DFT results

Within LDA, a (001)-oriented surface of Ru-Pt compound Ru$_{5}$Pt$_{4}$ in I4/mmm (7.6 Å thin film) is found to have a work function of 5.36 eV.
Within HSE06, a (010)-oriented surface of Ba-Mg-Pt compound BaMg$_{5}$Pt$_{2}$ in Immm (8.2 Å thin film) is found to have a work function of 3.20 eV.
A (001) film of ScHfNi (about 8 Å thick (on the ordered crystal's own axes), with Ti for the outermost Sc) was studied in HSE06 (remark: doubtful), where its work function equals 3.41 eV.
The (110) surface of Au3Cu in Pmmm (6.1 Å film) was studied in vdW-DF-cx, where its work function equals 5.11 eV.
Within LDA, a (10$\bar{1}$0)-oriented surface of Mg-Ni compound MgNi in P6$_{3}$/mmc (8.6 Å thin film) is found to have a work function of 3.68 eV.
A (111)-oriented surface of magnesium indium nitride Mg$_{6}$In$_{2}$N in Fm$\bar{3}$m (20.4 Å thin film) was studied in LDA, where its work function equals 4.14 eV.
Within r2SCAN, a (10$\bar{1}$0)-oriented slab of Mg-La-Pd-In compound Mg$_{3}$La$_{3}$PdIn$_{2}$ (thickness t ≈ 13 Å (ordered-cell indices), Ga substitution at the outermost In sites) is found to have a work function of 2.83 eV.
iridium monoboride (100) in Cmcm (8.1 Å thin film) was studied in TASK, where its work function equals 4.61 eV.
A (100)-oriented surface of Np-Ni-In compound Np$_{2}$Ni$_{2}$In in P4/mbm (3.5 Å thin film) was studied in PBEsol (remark: not the ground state), where its work function equals 2.93 eV.
Within r²SCAN+SOC, TiNb$_{3}$C$_{2}$P$_{2}$ (11$\bar{2}$0) in P3m1 (6.5 Å thin film) is found to have a work function of 4.12 eV.
niobium metal (10$\bar{1}$0) in P6$_{3}$/mmc (4.7 Å thin film) was studied in HSE06, where its work function equals 3.88 eV. Experimentally, Nb (bcc, Im-3m) has a work function of 4.3 eV.
A (110)-oriented surface of Hf-Nb-Mn-Co compound HfNbMnCo in F$\bar{4}$3m (4.3 Å thin film) was studied in HSE06, where its work function equals 4.15 eV.